With r²SCAN, we obtain for an O atom (bonded to 1 In, 1 Ga and 1 Zn; 3.21 Å from the defect) at an O vacancy (charge 0; the missing O was bonded to 1 Ga and 2 Zn; nearest metals Zn at 1.5 Å, Ga at 1.7 Å, Zn at 1.9 Å, Zn at 3.2 Å and Zn at 3.5 Å) in a-InGaZnO₄ cooled at a rate of 3 × 10¹² K/s (remark: such values missed their lab check; a learned potential made the glass) an electric quadrupole coupling constant C_Q of the O-17 nucleus of 4.63 MHz and a η (EFG) of 0.43.

With r²SCAN, we obtain for an O atom (bonded to 2 Ga and 1 Zn at 1.82 to 1.99 Å) in amorphous oxide of Ga and Zn in the atomic ratio 2:1 (defect-free, quenched sample 2) (remark: such values missed their lab check; a learned potential made the glass) an electric quadrupole coupling constant C_Q of the O-17 nucleus of 6.26 MHz and a η (EFG) of 0.63.

With r²SCAN, we obtain for an O atom (bonded to 3 In and 1 Ga; 2.49 Å from the defect) at interstitial H (charge +1; as a hydroxyl; nearest metals In at 2.4 Å, In at 2.5 Å, Ga at 2.6 Å, In at 2.8 Å and In at 3.0 Å) in amorphous In-Ga-Zn-O (In:Ga:Zn = 2:1:1) (remark: such values missed their lab check; a learned potential made the glass) an electric quadrupole coupling constant C_Q of the O-17 nucleus of -3.36 MHz and a η (EFG) of 0.20.